We ran DFT-r2SCAN on a (331) slab of cubic Ir2HfCa (Fm-3m) and found that its specific surface energy is 1.66 J m⁻².
We ran DFT-r2SCAN on CaYAlO4 (Cmcm) and found that its atomic volume is 11.2 Å^3/atom.
When an isolated Cr impurity in monoclinic Ti5N2 (C2/c) is calculated with DFT (LDA), the Cr solution enthalpy is 0.88 eV, the dissolution energy of chromium at saturation is 1.05 eV and the Cr impurity relaxation volume Ω_rel is -4.7 Å3.
When an interstitial N atom in orthorhombic SnWO4 (tin(II) tungstate) (Pnna) is calculated with the study of a defect (r²SCAN, against HSE06's band edges), the ΔE_f of the defect at midgap under optimal growth conditions for its formation is 4.57 eV and the interstitial formation energy at mid-gap (elemental reference) is 3.54 eV.